Compound; Space group; Case; Method; Remark; Result
homogeneous gas reaction in which SiH2Cl2 and SiH2I2 swap ligands to yield SiHCl2I and SiH3I; -; -; ωB97M-V//ωB97X-D3(BJ); not checked against measurements; "heat of reaction ΔH at 298 K 0.6 kJ mol⁻¹; ΔG_rxn (100 °C, 1 bar) -0.3 kJ mol⁻¹; ΔG_rxn (200 °C, 1 bar) -0.6 kJ mol⁻¹; ΔG_rxn (300 °C, 1 bar) -1.1 kJ mol⁻¹; ΔG_rxn (400 °C, 1 bar) -1.5 kJ mol⁻¹"
p(2×1)-O/Mo(110) (0.5 ML, threefold hollow); -; W atom (bonded to 6 F, and to O of the surface) of intact adsorbed WF6, coverage 0.89 per nm²; r²SCAN ΔSCF on r²SCAN+rVV10 geometries; "not checked against measurements; less sure for a transition metal in a compound"; "W 4f7/2 CLS relative to W coordinated to 6 F in an isolated WF6 molecule, with the pre-adsorption surface work function added -5.72 eV; initial-state component of the W 4f7/2 XPS chemical shift with respect to W coordinated by 6 F in gaseous WF6, after addition of the adsorbate-free substrate's work function -1.03 eV; screening contribution to the W 4f7/2 binding energy shift with respect to W bound to 6 F in gaseous WF6, with the work function of the adsorbate-free surface added -4.69 eV"
substrate-free 1L 1T-SnS2 containing an intralayer Sn interstitial; -; -; r²SCAN+rVV10; "the same atoms are lower as another defect; not checked against measurements"; binding energy of the free neutral atom to the sheet (positive if bound) 1.19 eV
amorphous Al2O3 with 7.2 OH per nm²; -; "reaction WF6 → WF5* + F* at a full inhibitor layer of bis(dimethylamino)dimethylsilane (bound by SiMe2(NMe2)2 + H* → SiC4H12N* + C2H7N; 1.8 per nm²), less one molecule per cell,, 1.11 nm² cell"; r²SCAN+rVV10; "one patch of a glass that a learned potential made; other bonds change too; the slab has a lower form"; "transition-state Bader charge of the reacting Al atom 2.61 e; transition-state Bader charge of the reacting O atom -0.99 e; transition-state Bader charge of the reacting W atom 3.35 e; transition-state Bader charge of the reacting F atom -0.87 e"
elementary step C2H4_ad → 2 CH2_ad on Si-terminated NbSi2(10-12); -; -; RPBE//rev-vdW-DF2; not checked against measurements; energy of reaction with all species adsorbed separately -0.13 eV
Ni6MgGe6; P6/mmm, #191; r2SCAN structure; r²SCAN with spin–orbit coupling; -; average Fermi velocity 4.13 ×10⁵ m/s
Al(Me-amd)I2* → AlI2* + Me-amd* on Al/Sc-terminated Al3Sc(111); -; Me-amd: N,N'-dimethylacetamidinate; harmonic transition-state theory on rev-vdW-DF2; "this method missed its lab check on barriers; an adsorbate has partly split; DFT didn't follow the whole path"; "log10(k_f/s⁻¹) at 200 °C 2.3; log10(k_f/s⁻¹) at 300 °C 3.9; log10(k_f/s⁻¹) at 400 °C 5.0"
4H-SiC; P63mc; P on Si's site next to a vacancy of C, 4H polytype, charge +2, spin 1/2, on the quasi-cubic site of C and the quasi-cubic site of Si, about C3v symmetry, nucleus: Si with 4 C at 1.87 to 1.88 Å, 5.16 Å from the atom with the most spin; HSE; the isotropic part lacks core polarization; "A_iso(²⁹Si) -35.8 MHz; ²⁹Si dipolar hyperfine coupling T (A∥ = a_iso + 2T) -0.54 MHz"